Simulation summary

According to r2SCAN+U and HSE06, BaCoRhO6 in P1 has a static permittivity of 18.6.
According to r2SCAN+rVV10, AgLaSrSe$_3$ in Pnma, no. 62 has a mean on site force constant (Ag) of 66 N/m, a mean on site force constant (Sr) of 53 N/m, a mean on site force constant (La) of 112 N/m and a mean on site force constant (Se) of 87 N/m.